Computed values

HSE06 predicts that Mn<sub>2</sub>ZrS<sub>6</sub> (space group #164) (remark: doubtful: the gap is so narrow that the bands may be crossed or inverted) has a computed bandgap energy of 0.06 eV.
PET-OMat-S (machine-learned potential) predicts that RbZnSb (space group F-43m) has an atomic volume of 32.3 Å³/atom.
r2SCAN gives zinc-blende Si<sub>0.5</sub>Ge<sub>0.5</sub> (uniaxial strain ε = +1% along [110]) a computed smallest direct gap of 2.009 eV.
PBEsol gives ScBi2SbS6 (space group P1) (+2.4% uniaxial strain along [001]) a total (electronic + ionic) dielectric constant of 34.3.
rVV10 gives ReWSe<sub>3</sub>Te (space group #156) a DOS near E<sub>F</sub> (about ±0.4 eV) of 0.507 states/eV per atom, an electron spin polarization in an energy window around E<sub>F</sub> of 7.19 % and a maximum atom-resolved spin moment of 0.447 Bohr magnetons.
HSE06 predicts that Zn<sub>3</sub>PbO<sub>4</sub> (space group #115) has an E<sub>form</sub> of -1.27 eV per atom.
HSE06 gives Mg4Zn2GeO8 (space group I4/mmm) a computed bandgap energy of 4.21 eV.
r²SCAN+rVV10 gives CaCd2Zn2Te5 (space group R3m) an atomic volume of 33.4 Å³/atom.